At the a learned potential, which relaxed it where DFT didn't level, orthorhombic ZnCdSiO$_{4}$ (I2$_{1}$2$_{1}$2$_{1}$) shows a volume after relaxation with a machine-learning potential only of 12.30 A^3/atom, a formation energy after relaxation with a machine-learned potential only of -2.266 eV per atom and a distance to the convex hull for the structure optimised solely with a machine-learnt potential of 39 meV per atom.

At the the learned potential PET-MAD, at its own relaxed structure and not DFT's level, monoclinic Tl$_{3}$Ge$_{2}$O$_{4}$F (C2) shows a volume after relaxation with a machine-learning potential only of 20.47 A^3/atom, a formation energy after relaxation with a machine-learned potential only of -1.337 eV per atom and a distance to the convex hull for the structure optimised solely with a machine-learnt potential of 134 meV per atom.

At the the learned potential PET-MAD, at its own relaxed structure and not DFT's level, Li2SnTeO6 (C2) shows a volume after relaxation with a machine-learning potential only of 11.66 A^3/atom, a formation energy after relaxation with a machine-learned potential only of -1.712 eV per atom and a distance to the convex hull for the structure optimised solely with a machine-learnt potential of 16 meV per atom.

At the a learned potential, which relaxed it where DFT didn't level, tetragonal Al$_{4}$LaSr (P4/nmm) shows a volume after relaxation with a machine-learning potential only of 24.97 A^3/atom, a formation energy after relaxation with a machine-learned potential only of -0.364 eV per atom and a distance to the convex hull for the structure optimised solely with a machine-learnt potential of 59 meV per atom.

At the a learned potential, which relaxed it where DFT didn't level, triclinic Al$_{2}$SrGeO$_{6}$ (P$\bar{1}$) shows a volume after relaxation with a machine-learning potential only of 11.39 A^3/atom, a formation energy after relaxation with a machine-learned potential only of -3.062 eV per atom and a distance to the convex hull for the structure optimised solely with a machine-learnt potential of 22 meV per atom.

At the a learned potential, which relaxed it where DFT didn't level, hexagonal BiCuYb (P6$_{3}$mc) shows a volume after relaxation with a machine-learning potential only of 23.23 A^3/atom, a formation energy after relaxation with a machine-learned potential only of -0.560 eV per atom and a distance to the convex hull for the structure optimised solely with a machine-learnt potential of 14 meV per atom.

At the the learned potential PET-OMATPES, at its own relaxed structure and not DFT's level, tetragonal VHfP (I4/mmm) shows a volume after relaxation with a machine-learning potential only of 14.91 A^3/atom, a formation energy after relaxation with a machine-learned potential only of -1.137 eV per atom and a distance to the convex hull for the structure optimised solely with a machine-learnt potential of 14 meV per atom.

According to a learned potential, which relaxed it where DFT didn't, monoclinic ZnBaK$_{2}$O$_{3}$ (C2/m) has a volume after relaxation with a machine-learning potential only of 17.98 A^3/atom, a formation energy after relaxation with a machine-learned potential only of -1.898 eV per atom and a distance to the convex hull for the structure optimised solely with a machine-learnt potential of 35 meV per atom.

According to a learned potential, which relaxed it where DFT didn't, orthorhombic PbPtTi (Ama2) has a volume after relaxation with a machine-learning potential only of 19.70 A^3/atom, a formation energy after relaxation with a machine-learned potential only of -0.492 eV per atom and a distance to the convex hull for the structure optimised solely with a machine-learnt potential of 135 meV per atom.

At the a learned potential, which relaxed it where DFT didn't level, triclinic LaAg$_{2}$KCl$_{6}$ (P$\bar{1}$) shows a volume after relaxation with a machine-learning potential only of 23.47 A^3/atom, a formation energy after relaxation with a machine-learned potential only of -1.794 eV per atom and a distance to the convex hull for the structure optimised solely with a machine-learnt potential of 49 meV per atom.

According to a learned potential, which relaxed it where DFT didn't, cubic BiSnAsSe (F$\bar{4}$3m) has a volume after relaxation with a machine-learning potential only of 26.20 A^3/atom, a formation energy after relaxation with a machine-learned potential only of -0.191 eV per atom and a distance to the convex hull for the structure optimised solely with a machine-learnt potential of 65 meV per atom.

According to a learned potential, which relaxed it where DFT didn't, trigonal ScGeTaO$_{6}$ (P312) has a volume after relaxation with a machine-learning potential only of 10.97 A^3/atom, a formation energy after relaxation with a machine-learned potential only of -2.924 eV per atom and a distance to the convex hull for the structure optimised solely with a machine-learnt potential of 103 meV per atom.